Simulation summary

According to GGA-PBEsol, Sr2CaF6 in Immm, No. 71 (under biaxial strain of +3.6% in the (001) plane) has a lattice constant a of 4.142 Å, a unit cell dimension b of 5.861 Å, a cell length c of 11.61 Å, a density ρ of 3.882 g/cm^3, a mean nearest-neighbour distance of 2.412 Å and a shortest center-to-vertex distance in the F coordination polyhedron of 2.364 Å.